a mean-field microkinetic model on optB88-vdW//rev-vdW-DF2 (worse than guessing on published processes) run on thermal ALD of Co on Co(0001) from Co(EtCp)2, then NH3, doses: 10 Pa for 2 s then 100 Pa for 10 s, with 5 s purges (remark: this model missed its lab check; the model has no sink for the precursor's carbon, so any that stays limits growth; saturation is unsure, as dense layers rebuild the surface; no growth of Co, with solid C favoured; that may be false, as this functional puts deposition too far uphill) finished: net growth per cycle (GPC) of Co at 100 °C = 0.00 atoms/nm², net growth per cycle (GPC) of Co at 200 °C = 0.00 atoms/nm², net growth per cycle (GPC) of Co at 300 °C = 0.065 atoms/nm²